Ba1 Ca1 F7 Mo1(110) surface in P2_1/c by r²SCAN+U → surface energy 0.5 J/m²
B1 Cr3 O6 in Pnma by DFT (r2SCAN) → elongation of the equilibrium shape 1.05, flatness of the equilibrium shape 1.06, share of the equilibrium shape on its main form of face 44 %, mean surface energy of the equilibrium shape 1.664 J/m², formation energy of a 5 nm particle -2.339 eV per atom, sphericity of the equilibrium shape 0.94
thoreaulite (SnTa2O6), tin antisite on the tantalum site (SnTa) by the study of a defect (r²SCAN, against HSE06's band edges, with one trapped carrier's self-interaction removed) → defect's formation energy in mid-gap, under the growth that favours it 0.39 eV, defect's formation energy in mid-gap on its cheapest site, under the growth that favours it 0.39 eV
Cu3Au-type Ni3Pt, neutral nickel-site vacancy (VNi) by r²SCAN with the RPA's correction → energy of a vacancy of Ni with the RPA's correction 1.34 eV
Ti3GaC2 in P63/mmc, dilute Rh solute by DFT (r2SCAN) → heat of solution of Rh on Ga's site -0.34 eV, heat of solution of Rh on Ga's site at saturation 0.92 eV, change of volume by one atom of Rh on Ga's site -1.7 Å³
Ge1 Si3 Ti2 in C222_1 by DFT (PBEsol) → shear modulus 113 GPa, Young's modulus 269 GPa
Al1 P1 S1 Zn1 in R3m by the study of doping limits (r²SCAN, against HSE06's band edges) → n-type doping limit below the conduction-band bottom 0.69 eV, p-type doping limit above the valence-band top 0.73 eV
Hf1 In2 Zr9 in P4/mmm by r²SCAN+rVV10 → formation energy -0.2 eV per atom
Ge3 Ni2 O8 in C2/m by DFT (r2SCAN) → magnetic moment 0.0 μB per atom
BaGa2GeS6 in P1, (21-3) surface by r²SCAN+rVV10 (remark: from the mean of two faces 0.4 eV apart; a learned potential puts a cut that couldn't be used 0.18 J/m² lower) → semilocal electron affinity 3.60 eV, semilocal ionisation energy 6.64 eV
Ni3 Si1 Ti2(0001) surface in P6_3/mmc by DFT (r2SCAN) → surface energy 2.1 J/m²
Ge2 P2 Sr1 in P4_2mc by r²SCAN+rVV10 → bulk modulus 58 GPa